{"compound": "I4/m Ti4O5(001) on Pm-3m CsPbF3(100)", "method": "r2SCAN+rVV10", "shortest film–substrate distance [Å]": 2.05, "interfacial dipole energy [eV]": 0.491}
{"compound": "cubic C(111) covered by monoclinic MgGeO3(110)", "method": "r2SCAN+rVV10", "shortest film–substrate distance [Å]": 1.40}
{"compound": "hexagonal SrCuAs(10-10) covered by hexagonal TaB2(10-11), coincidence cell 3", "method": "r2SCAN+rVV10", "shortest film–substrate distance [Å]": 1.95, "interfacial dipole energy [eV]": 0.876}
{"compound": "cubic CoAl2O4(110) covered by fcc Pt(110), coincidence cell 2", "method": "r2SCAN+rVV10", "shortest film–substrate distance [Å]": 2.06, "interfacial dipole energy [eV]": 0.0793}